The recoil ejection of NH2 from the surface of aminated monoclinic HfO2(001), with 3.8 bridging NH2 and 3.8 bridging OH per nm² (kick along the outward normal to the group NH2 as a whole, which has 2 N-Hf bonds to the surface and whose N lies 0.82 Å below the highest atom, 1.06 nm² cell at 0 K, one trajectory after a recoil of 5.858 eV) was studied in r2SCAN molecular dynamics, where its max. NH2 restoring force equals 3.23 eV/Å, its NH2 height relative to its initial position at maximum force equals 0.780 angstrom, its ejection angle from the surface normal as the NH2 clears the surface equals 30 °, its translational kinetic energy of NH2 parallel to the surface at the moment of escape equals 0.15 eV, its ro-vibrational KE of NH2 upon detachment from the surface equals 0.04 eV and its slab kinetic energy as NH2 clears the surface equals 0.25 eV.